First-principles data

- Sn₂ZnO₅ in C2/c: r2SCAN meta-GGA (remark: doubtful) harmonic mean of the directional hole effective masses 1.916 m0
- PbZrF6 in Cmme: r2SCAN meta-GGA (remark: doubtful) CBM effective mass 1.93 m0
- Mo₂WO₈ in C2/m: MACE-MPA-0 (machine-learned potential) bulk elastic modulus 31 GPa
- Be₃CdS₃Se in Pmm2: PET-OMat-S (machine-learned potential) formation energy -0.84 eV atom⁻¹
- Ta₃WSe₈ in P6̄m2: LAK computed energy gap 0.00 eV
- AgNi2IO6 in R3, -2% biaxial strain in the (0001) plane: HSE06 hybrid DFT (remark: not the ground state) average volume per atom 11.4 Å^3/atom
- ordered Sn₂.₅Ge₀.₅N₄ in R3̄m: GLLB-SC harmonic mean of the directional hole effective masses 0.962 m0
- MoBaSe₃ in P6₃/mmc: GGA-PBEsol (remark: doubtful) near-Fermi-level density of states (DOS, window half-width ≈ 0.2 eV) 0.429 states/eV per atom
- TlYSe₂ in R3̄m: GGA-PBEsol average volume per atom 27.8 Å^3/atom
- ordered ZnS₀.₅Se₀.₂₅Te₀.₂₅ in P3m1: GGA-PBEsol (remark: doubtful: the gap is so narrow that the bands may be inverted) CBM effective mass 0.12 m0
- VZrS₂Se₂ in P6̄m2: rVV10 length of lattice vector a 3.501 angstrom, lattice parameter c 12.41 angstrom, volumetric mass density 4.591 g/cc, mean nearest-neighbour (NN) spacing 2.580 angstrom
- C₁₇H₂₂O₅S in P1, under 1.5 GPa pressure: RS-DDH computed minimum vertical band gap 5.938 eV